{"formula": "FORh", "sg": "#59", "xc": "r2SCAN+rVV10", "energy cost of exfoliation per unit area (ΔE_exf) [meV Å⁻²]": 30.7, "E_exf per atom [meV per atom]": 63, "single-layer ionization energy (IE) [eV]": 7.13, "E_vac − E_CBM (monolayer) [eV]": 6.41, "out-of-plane distance between a layer's outermost nuclei [angstrom]": 4.34}
{"formula": "TaTe₈Ti₃", "sg": "#166", "xc": "r2SCAN+rVV10", "energy cost of exfoliation per unit area (ΔE_exf) [meV Å⁻²]": 20.8, "E_exf per atom [meV per atom]": 84, "interlayer binding energy for an energetically more favourable stacking [meV Å⁻²]": 23.1, "monolayer DOS at EF [per eV per atom]": 0.46, "work function W of the 2D sheet [eV]": 4.81}
{"formula": "Co₂PdSe₁₂Ta₄", "sg": "#12", "xc": "r2SCAN+rVV10", "energy cost of exfoliation per unit area (ΔE_exf) [meV Å⁻²]": 22.1, "E_exf per atom [meV per atom]": 72, "work function W of the 2D sheet [eV]": 5.36, "out-of-plane distance between a layer's outermost nuclei [angstrom]": 5.26, "repeat distance per layer in the bulk [angstrom]": 6.56}
{"formula": "BrInTe", "sg": "#14", "xc": "r2SCAN+rVV10", "energy cost of exfoliation per unit area (ΔE_exf) [meV Å⁻²]": 13.4, "E_exf per atom [meV per atom]": 71, "single-layer ionization energy (IE) [eV]": 6.67, "E_vac − E_CBM (monolayer) [eV]": 4.10}